{"formula": "MgNi2Sb", "sg": "Fm-3m", "case": "(110) surface, no spin", "xc": "r2SCAN+rVV10", "work function Φ [eV]": 4.16}